DFT results

Task: estimate the rigid-ion Morse (force field) result for Mg2Ge3O8 (C2/m) (remark: without LO-TO splitting).
Answer: highest optical phonon frequency at Γ 900 cm⁻¹

Task: estimate the PBE result for a (10-10)-oriented slab of zinc oxide (≈11-Å-thick layer).
Answer: lattice parameter a 3.281 angstrom, cell length b 5.294 angstrom, average nearest-neighbour interatomic distance 1.946 angstrom and distance between the outermost atomic planes 9.520 angstrom

Task: estimate the PBE result for CoRh (R-3m).
Answer: density of states within about 0.2 eV of the Fermi energy 1.476 states/eV per atom, average v_F 3.454 10⁵ m/s, spin polarization around the Fermi energy -31.55 % and maximum site-projected spin moment 1.906 Bohr magnetons

Task: estimate the PET-MAD-S 1.6+D3(BJ) (machine-learned potential) result for the (100) surface of Ga2Al3As5 (I-4m2) (6.1 Å film).
Answer: specific surface energy 1.0 J m⁻²

Task: estimate the HSEsol result for AsPV2O8 (Amm2).
Answer: maximum site-projected spin moment 1.875 Bohr magnetons

Task: estimate the PBE result for a neutral hafnium monovacancy in ordered Hf0.5Zr0.5 (R-3m) (cell size N_atoms = 32).
Answer: density of states within about 0.4 eV of the Fermi energy 1.364 states/eV per atom

Q: What does PBEsol give for the (001) face of B1 yttrium nitride (film thickness 7.3 Å)?
A: The specific surface energy is 1.1 J m⁻².

Q: What does PET-MAD-S 1.6 (machine-learned potential) give for SnCuAg2 (P21/m)?
A: The softest optical mode frequency at q = 0 (negative if unstable) is 62.04 cm⁻¹.

Q: What does PBE give for germanium incorporated on the phosphorus sublattice in Al4P3N (P-43m) (1 in every 12 substituted)?
A: The lattice parameter a is 5.231 angstrom, the avg. dopant–NN distance (4 neighbors) is 2.441 angstrom and the ΔV/V (per-atom volumes) is 0.918 %.

Q: What does PBE give for AlGaN2 (Pca21)?
A: The lattice parameter a is 5.492 angstrom, the cell length b is 6.344 angstrom, the c lattice constant is 5.137 angstrom, the calculated density is 4.628 g/cm3, the average nearest-neighbour interatomic distance is 1.915 angstrom and the shortest interatomic distance d_min is 1.897 angstrom.

Task: estimate the MS2 result for AlTa3C2 (P63/mmc).
Answer: density of states within about 0.4 eV of the Fermi energy 0.185 states/eV per atom

Q: What does PET-OMat-S (machine-learned potential) give for alpha-ThSi2-type lanthanum disilicide?
A: The atomic volume is 22 Å³/atom.